First-principles data

MoO3 (#40) was studied in r2SCAN+rVV10, where its shear modulus of elasticity equals 50 GPa and its elastic modulus (E) equals 119 GPa. Within r²SCAN, BaCu2O4 (I41/a) is found to have a formation energy per atom of -1.40 eV per atom. Within r²SCAN, SrSiB2O6 (#148) is found to have a net magnetic moment μ of 0.00 μ_B/atom. Within r²SCAN, MgNi3Ge2 (P6/mmm) is found to have a volumetric mass density of 6.90 g/cc, a decomposition energy (negative if stable) of 84 meV/atom, a cohesion energy of 4.14 eV per atom and a DOS(EF) of 0.64 per eV per atom. Within r2SCANh, wurtsalt ZnZrN2 (P3m1) is found to have a volume per atom of 12.2 A^3/atom. OF8S (#1) was studied in HSE06+D3, where its formation energy per atom equals -1.31 eV per atom. Within r²SCAN, the Ga8Rh (101) surface (#140) is found to have a surface energy of 0.77 J/m². chalcopyrite AlAgTe2 (temperature: 300) was studied in r2SCAN+rVV10, where its maximum directional lattice thermal conductivity at room temperature from the Boltzmann transport equation with r2SCAN equals 1.54 W/m-K, its direction-averaged phonon thermal conductivity of the isotopically pure crystal at room temperature from the Boltzmann transport equation with r2SCAN equals 1.51 W/m-K, its proportion of heat-carrying phonon scattering due to four-phonon interactions in an r2SCAN BTE calculation at room temperature equals 26.5 %, its phonon MFP at 50% of cumulative κL at room temperature from the Boltzmann transport equation with r2SCAN equals 42.9 nm, its r2SCAN phonon thermal conductivity in the a direction at room temperature from Boltzmann transport theory equals 1.54 W/m-K and its κph(300 K) parallel to b from the Peierls–Boltzmann equation at the r²SCAN level equals 1.54 W/m-K.